DFT results

formula  symmetry  system  theory  net magnetization [μB/atom]
α-copper(II) orthovanadate (001)  -  18.2 Å thick layer  DFT-PBEsol  0.1
VFeMo6B8  Cm  -  BEEF-vdW  0.1
PdPt3Ni6  Pm  -  DFT-r2SCAN  0.6
InNiO3 (11-20)  R3c  7.8 Å thick layer  DFT-r2SCAN  0.2